Calculated properties

## aqueous reaction C2H10O3Si3 (SMILES C[Si]1(C)O[SiH2]O[SiH2]O1) + H3PO4 → Si(CH3)2(OP(O)(OH)2)(OSiH2OSiH2OH), undissociated molecules at 1 mol/L in pure water, no explicit solvent
PBE0-D3(BJ)/SMD//B3LYP-D4 results
remark: checked against only a few measurements
free-energy change ΔG from reactants to products at 25 °C: -1.9 kJ mol⁻¹

## dititanium nitride [P4_2/mnm, no. 136], vacancy-mediated La diffusion, on Ti's site, paired with a vacancy of Ti
DFT-r2SCAN results
magnetic moment of La at the transition state: 0 μ_B
transition-state relaxation volume: 11.3 Å^3
nearest lanthanum-nitrogen distance at the transition state: 2.28 Å
nearest lanthanum-titanium distance at the transition state: 2.80 Å

## reaction Ni(dmap)* → Ni* + dmap* on Al-terminated NiAl(100), dmap: 1-dimethylamino-2-propoxide
rev-vdW-DF2 results
d(Ni–N) at the transition state for the bond being cleaved: 2.76 Å
magnitude of the TS imaginary frequency with the slab atoms held fixed: 62 1/cm
q_Bader(ads) at the TS: -2.65 e
ΔE_ZPE‡ for the forward reaction: -0.06 eV

## hexagonal La2O3 [P-3m1], vanadium (V, which isn't a vacancy) on La's site, net spin 0 μB at charge +2 and 1 μB at charge +1
HISS results
remark: such barriers missed their lab check, and real ones can be far lower
electron capture barrier from Marcus theory (initial charge state +2): 0.55 eV

## Hf migration in bulk Cu
DFT-r2SCAN results
remark: this method missed its lab check
sum of migration energy and any defect formation energy: 1.64 eV

## rutile GeO2 [P42/mnm], Mo on Ge's site, charge +1, spin 1/2, about D2h symmetry, nucleus: O with 3 Ge at 1.87 to 1.91 Å, 4.42 Å from the atom with the most spin, mean of 8 alike
r²SCAN on HSE06 geometries results
remark: in a test radical the isotropic part was over 25% off the all-electron value
¹⁷O hyperfine coupling (A_xx + A_yy + A_zz)/3: -1.04 MHz
uniaxial hyperfine constant b of the oxygen-17 nucleus (A∥ = a + 2b): -0.43 MHz

## amorphous Ga-Zn oxide (Ga:Zn = 1:2), 24 Ga atoms, defect-free, quenched sample 4
DFT-r2SCAN results
remark: such values missed their lab check; a learned potential made the glass
mean absolute C_Q(⁷¹Ga) (all sites): 14.5 MHz
⟨abs(C_Q)⟩ of ⁷¹Ga over the 19 sites with 4 Ga–O bonds each: 14.9 MHz
⟨abs(C_Q)⟩ of ⁷¹Ga over the 5 sites with 5 Ga–O bonds each: 12.8 MHz

## zinc blende AlN with Be on 8.33% of the cation sites and Si on 8.33% of the cation sites, stress-free, one quasi-random Al40Be4Si4N48 cell
HSE06 on r²SCAN+rVV10 geometries results
remark: not checked against measurements
highest occupied level relative to that of the wurtzite phase, aligned at the anions: 0.00 eV
ΔE_c relative to wurtzite (anion-aligned): -1.31 eV

## CoCp(CO)2 adsorbed on aminated monoclinic HfO2(001), with 3.8 bridging NH2 and 3.8 bridging OH per nm², coverage 0.95 per nm², intact
r²SCAN+rVV10 results
remark: not checked against measurements; the surface is metastable, as it has a lower form; at best metastable, as a reacted form is lower in r2SCAN+rVV10
electronic adsorption energy ΔE_ads, exothermic negative: -0.75 eV

## adsorbate cyclo[C(CH2CH3)CH2CH2CH2CH] on a CoSi2(110) slab with Co and Si both in the terminating layer
RPBE//rev-vdW-DF2 results
remark: the same calculation in rev-vdW-DF2 missed its lab check
adsorbate binding energy (negative = attractive): 0.26 eV
formation energy (reference species: CH4(g), H2(g)): 7.05 eV

## zinc blende boron nitride, H interstitial defect next to a missing B atom, charge 0, spin 1, about C3v symmetry, nucleus: B with 4 N at 1.53 to 1.58 Å, 1.53 Å from the atom with the most spin, mean of 6 alike
DFT-HSE06 results
remark: in a test radical the isotropic part was over 25% off the all-electron value
¹¹B isotropic HFCC: -7.18 MHz
¹¹B anisotropic hyperfine constant b (A∥ = a + 2b): 1.40 MHz

## silicon, substitutional S next to substitutional S, net spin 1 μB at charge +1 and 0 μB at charge 0
DD-r²SCAN results
remark: depends on the cell's size; such values missed their lab check
luminescence band width at 0 K for capture of an electron by the defect with charge +1: 0.04 eV
free-to-bound emission linewidth at 0 K (hole capture in charge state 0): 0.05 eV

## MoSi2 [I4/mmm], free-standing 1.17 nm thick (001) film, 9 atomic layers, both faces Si-terminated and cut 1.29 Å above the next Mo layer, with 9.7 N atoms/nm² adsorbed in an ordered layer on the top face
PBEsol on rescaled r²SCAN geometries results
remark: not checked against measurements
energy of adsorption per nitrogen atom from 1/2 N2, negative when bound, neglecting zero-point vibrations: -0.66 eV

## 4H-silicon carbide, Ti at the Si position next to O at the C position, 4H polytype, charge +1, spin 1/2, on the hexagonal site of C and the quasi-cubic site of Si, about Cs symmetry, nucleus: Si with 3 C at 1.83 to 1.86 Å and 1 O at 1.92 Å, 3.04 Å from the atom with the most spin
PBEsol on HSE06 geometries results
local spin population from Voronoi analysis: 0.018 electrons

## GaAlSb2 [P-4m2, no. 115], Ba at the Ga position, an ordered alloy, in the growth that favours it most, with chemical potentials relative to the elements of -2.47 eV for Ba and -0.3 eV for Ga
r²SCAN+rVV10 with HSE06 band edges results
remark: not converged with the cell's size; not checked against measurements
ΔE_f(q = 0) with the Fermi energy at the VBM: 3.15 eV
ΔE_f(q = -1) with the Fermi energy at the VBM: 3.36 eV
energy of defect formation with the Fermi level at the gap centre: 2.81 eV

## β2(2×4) GaAs (001) slab with an otherwise bare surface, reaction AsH2C(CH3)3(g) + CH3* → AsHC(CH3)3* + CH4(g) (exchange with a surface group; the molecule's H atom bonds to the surface group's C atom, and the rest of the molecule stays on the surface) at a surface Ga atom at the trench's edge, a neighbouring As bears H, 2.55 nm² cell
r²SCAN+rVV10 results
remark: not checked against measurements
adsorption energy of the reactant before it reacts (negative values mean binding): -1.07 eV
energy change on going from the separated reactants to the separated products: -0.39 eV
product-complex energy relative to the separated reactants (products adsorbed, not yet desorbed): -0.64 eV
energy required to desorb the gaseous product: 0.25 eV

## GaMe3 adsorbed on bare amorphous Al2O3, coverage 0.90 per nm², intact
r²SCAN+rVV10 results
remark: partly dissociated, with a bond stretched by over 18%; one small patch, and a learned potential made the glass; at best metastable, as a reacted form is lower in r2SCAN+rVV10
substrate deformation energy E_def,sub: 0.90 eV
distortion energy of the adsorbate, E_dist,ads: 1.92 eV
interaction energy between the distorted adsorbate and distorted surface: -4.73 eV
nonlocal vdW term of the adsorption energy: -0.28 eV

## indium(III) arsenide [F-43m, no. 216], in uniaxial strain normal to (110), lateral lattice held
DFT-r2SCAN results
remark: not checked against measurements
uniaxial-strain ideal strength σ_ideal at the first Cauchy stress maximum: 11.3 GPa
nominal tensile strain at the stress maximum: 24 %
ratio of theoretical strength to longitudinal modulus: 0.111

## non-crystalline In–Ga–Zn oxide with [In]:[Ga]:[Zn] = 4:1:1, O atom (bonded to 3 In and 1 Zn; 3.99 Å from the defect) at interstitial H (charge -1; as a hydroxyl; nearest metals In at 2.5 Å, In at 2.5 Å, Zn at 2.5 Å, In at 2.8 Å and In at 3.0 Å)
DFT-r2SCAN results
remark: not checked against measurements; a learned potential made the glass; metals trap two of the electrons, and in HSE06 such forms are almost never as stable as charge +1; includes a lasting rearrangement of the glass; without the cell's charged background, about 0.2 eV higher per unit of positive charge; with the core hole its sign may differ
initial-state O 1s core-level binding energy shift relative to the O average in the defect-free film: 0.40 eV
initial-state O 1s core-level shift (CLS) from the same atom's binding energy in the pristine structure: 0.19 eV

## diamond(100)-(2×1), with one H on each dimer atom, etch step H2O2(g) → H2O (near the surface, with no covalent bond to it) + O (on a further C and a further H), with the surface's C-H parted (the first reaction of H2O2 near the C-C back bond of (*C)2(*CH)CH), 1.01 nm² cell
transition-state theory on ωB97M-V//r²SCAN+rVV10 results
remark: r2SCAN+rVV10 missed its lab check on barriers; another bond may react more easily; its electronic state is in doubt
log10 of the reaction rate per free site (s⁻¹) from the gas at 1 Torr and 25 °C: -31.1
log10 of the reaction rate per free site (s⁻¹) from the gas at 1 Torr and 250 °C: -16.5
log10 of the reaction rate per free site (s⁻¹) from the gas at 1 Torr and 600 °C: -8.4
log10 of the first-order rate constant in s⁻¹ for reaction of the adsorbed reactant at 25 °C: -24.7
log10 of the first-order rate constant in s⁻¹ for reaction of the adsorbed reactant at 250 °C: -8.9

## single Cl atom on NiSi(111) (Ni/Si termination) with 8.6 preadsorbed CO per nm², 1.16 nm² cell
rev-vdW-DF2 results
remark: the surface itself rearranges; the layer rearranges into a higher form than its reference, and a lower one may exist
q_ads (Bader): -0.71 e
work function change upon adsorption, ΔΦ: 0.11 eV
highest harmonic wavenumber of the adsorbate: 318 1/cm

## otherwise H-covered Si0.25Ge0.75(001)-2×1, band of the wag of BH2 bonded to two Si (one mode per cell) at the reacting site after the step B2H6(g) → BH3* + BH3(g) (at the two atoms of one dimer (bare Si and bare Si)), 2.5 nm² cell
rev-vdW-DF2 results
remark: not checked against measurements; the product may have lower forms
absolute IR intensity A per cell (E-field perpendicular to the surface): 2.0 km/mol

## zinc blende SiGe, Sb at the Si position next to P at the Ge position, an ordered alloy, charge +1, spin 1/2, about C3v symmetry, nucleus: Si with 4 Ge at 2.40 Å, 10.25 Å from the atom with the most spin, mean of 3 alike
DFT-HSE06 results
remark: the isotropic part lacks core polarization
Fermi-contact hyperfine coupling a for silicon-29: -7.62 MHz
anisotropic part b of the silicon-29 hyperfine interaction (where A∥ = a + 2b): -0.66 MHz

## non-crystalline Ga-Zn oxide of metal composition Ga:Zn = 1:5, Ga atom (bonded to 4 O; 3.21 Å from the defect) at an O vacancy with one H 2.1 Å away (charge -1; as H on metal; the missing O was bonded to 1 Ga and 2 Zn; the metals nearest to the vacant site are Ga at 1.4 Å, Zn at 1.7 Å, Zn at 1.7 Å, Zn at 2.9 Å and Ga at 3.2 Å)
LAK on r²SCAN geometries results
remark: such values missed their lab check; a learned potential made the glass; metals trap two of the electrons, and in HSE06 such forms are almost never as stable as charge +1
gallium-71 quadrupolar coupling C_Q: 12.4 MHz